DFT results

PET-OMat-S (machine-learned potential) gives In2AlP2As in P3m1 a formation energy per atom of -0.31 eV atom⁻¹. r2SCAN+rVV10 predicts that CrCu5 in Cmmm (on the lattice of CrNi5) has a magnetization M of 0.63 μB per atom. RPA@PBEsol predicts that Mn2FeCoNi2 in P3m1 (remark: doubtful: it includes the strain energy of another functional's geometry) has a formation energy per atom of -0.01 eV atom⁻¹. PET-OMat-S (machine-learned potential) predicts that Ni8PtFeMn2 in Cm, #8 (+0.8% biaxial strain in the (100) plane) has an atomic volume of 11.8 A^3/atom. r²SCAN predicts that post-perovskite MgGeO3 in Cmcm (+1% biaxial strain in the (001) plane) has a me* of 0.30 mₑ. PET-OMat-S (machine-learned potential) gives AgCu2Zn in P4/mmm, #123 a compression modulus of 115 GPa. LDA predicts that Co2BaSi in Pmmn, #59 has a magnetization M of 0.46 μB per atom. HSE06 gives AlCr3 in Pm-3n, #223 (remark: doubtful: it includes the strain energy of another functional's geometry) a formation energy per atom of 0.79 eV atom⁻¹. GGA-PBEsol predicts that Ni3Cu2Co2 in C2/m has a calculated density of 9.395 g/cm^3, an avg. NN distance rNN of 2.437 angstrom, an a of 10.79 angstrom, a b-axis length of 2.455 angstrom, a lattice constant c of 6.067 angstrom and a lattice angle β of the conventional cell of 112.2 °. GGA-PBEsol gives FeCo3Au3 in Cm (-1.5% uniaxial strain along [100]) a magnetization M of 1.11 μB per atom. optPBE-vdW gives Al4NiPtCu2 in Pmmm, #47 (remark: doubtful: it includes the strain energy of another functional's geometry) a total-energy difference E − E(ordered P4/mmm) of 9.380 meV/atom. GGA-PBEsol gives RuTiTaO6 in P42nm an atomic volume of 10.9 A^3/atom. WC predicts that CoRh in Pm-3m, #221 (remark: doubtful: it includes the strain energy of another functional's geometry) has a total-energy difference E − E_C2/m of 129.1 meV/atom. PBEsol+SOC predicts that Co3TaB2 in P6/mmm, #191 has an average DOS within approximately ±0.2 eV of the Fermi level of 0.503 states/eV per atom. r²SCAN gives Pd6CrW in Pmm2, #25 (on the lattice of WCrNi6) an average DOS within approximately ±0.4 eV of the Fermi level of 0.552 states/eV per atom and a maximum local spin moment of 2.677 μB. r²SCAN predicts that Ge2Sn3ZnO6 in P4mm, #99 has an orientationally averaged effective hole mass (harmonic average) of 1.290 mₑ. HLE17 predicts that RePbF6 in R-3, #148 has a magnetization M of 0.38 μB per atom. SevenNet-l3i5 (machine-learned potential) gives Pu4SeS3 in Pm-3m, #221 (+2.4% biaxial strain in the (001) plane) an atomic volume of 23.7 A^3/atom. Experimentally, SiF4 (I-43m) has a = 5.41 Å (128 K). HSE06+D3 gives SiF4 in I-43m, #217 (remark: doubtful: two programs disagree under rVV10) an a of 5.427 angstrom. r²SCAN gives Al5CoPt4 in P4/mmm, #123 (on the lattice of Rh4CoAl5) a compression modulus of 275 GPa. HSE06 predicts that Al5Mn2Mo in I4/mmm, #139 (-1.5% uniaxial strain along [100]) has a magnetization M of 0.85 μB per atom. GGA-PBEsol predicts that Li2CoCrO4 in C2/m (+1.5% uniaxial strain along [001], other dimensions held) has an avg. NN distance rNN of 1.967 angstrom, a shortest O nearest-neighbour distance of 1.925 angstrom and a longest O bond length in the first coordination shell of 2.189 angstrom. PET-OMat-S (machine-learned potential) predicts that ZnNi9Sb2 in I4/mmm, #139 (I4/mmm order with 67% unlike pairs) has a formation energy per atom of -0.14 eV atom⁻¹. LDA predicts that ReV in Imma, #74 (on the lattice of VCr) has a calculated E_gap of 0.00 eV.